Simulation summary

With r²SCAN+rVV10, we obtain for InBeAsTe in Pmn2_1 a density of 5.39 g cm⁻³, a decomposition energy (negative if stable) of 10 meV per atom and a cohesive energy of the solid of 3.43 eV atom⁻¹.
Calculations on BiMg2O6P in Cmcm with r²SCAN+rVV10 yield a density of 5.26 g cm⁻³, a decomposition energy (negative if stable) of -3 meV per atom and a cohesive energy of the solid of 5.22 eV atom⁻¹.